Calculated properties

Within DFT-PBEsol, Ba5Sr4 (I4/mmm) is found to have a mean atomic volume of 55.0 Å^3/atom.
Sr2SiO4 (I4/mmm) was studied in DFT-PBEsol, where its mean atomic volume equals 11.9 Å^3/atom.